DFT results

single-silanol-terminated (101) surface of α-cristobalite SiO$_2$ with a hydroxyl density of 4.9 nm⁻², etch step (*NH)2(*O)SiF + HF(g) + H2O(g) → (*NH)2SiF2 + *OH + H2O(g) (HF breaking the Si-O back bond, with H2O as the proton's relay; NH in place of two of the site's O neighbours), 1.63 nm² supercell; transition-state theory on r²SCAN+rVV10 (remark: this method missed its lab check on barriers; a lower path may exist); log10 of the rate constant of crossing the barrier in s⁻¹ (from the adsorbed state, 25 °C): -20.0; log10 of the rate constant of crossing the barrier in s⁻¹ (from the adsorbed state, 250 °C): -6.8; log10 of the rate constant of crossing the barrier in s⁻¹ (from the adsorbed state, 600 °C): 0.3
hydroxylated monoclinic HfO2(-111), with 2.3 terminal OH and 2.3 bridging OH per nm², reaction Cr(CO)6 → Cr(CO)5* + CO (neutral ligand's displacement), 1.31 nm² cell; rev-vdW-DF2//r²SCAN+rVV10 (remark: not checked against measurements; the barrier may be largely the molecule's release from another site); transition-state energy (relative to the separated reactants): 0.94 eV; reverse barrier (from the adsorbed products): 1.08 eV